DFT results

According to MACE-MPA-0+D3(BJ) (machine-learned potential), neutral antisite Te on the Sb sublattice (site 2 of 3) in BiSb<sub>3</sub>SeTe<sub>5</sub> in #8 (30-atom cell, from the pure elements) has a formation energy of 0.7 eV.
At the rev-vdW-DF2 level, a neutral W interstitial in WMo3S3Se5 in P3m1 (36-atom cell, from the pure elements) (remark: doubtful: it includes the strain energy of another functional's geometry) shows a formation energy of 4.7 eV.